With r2SCAN, we obtain for titanium at the coincidence-lattice interface between the (0001) face of Ru and the (001) face of TiN (most stable site, one solute atom per 1.01 nm², matched at 16:11 surface cells, rotated by 4.3°, TiN strained by 3.1% and -0.2%) (remark: an idealized interface, with no sites tried inside the TiN) a minimum Ti-N distance from the solute of 2.12 Å, a minimum Ti-Ru distance from the solute of 2.63 Å, a nearest Ti neighbor distance of the Ti solute of 2.89 Å, a q_Bader of the Ti solute of 1.49 e, a Hirshfeld magnetic moment on the Ti solute atom of 0.00 μB and a Voronoi volume of the Ti solute of 14.1 Å3.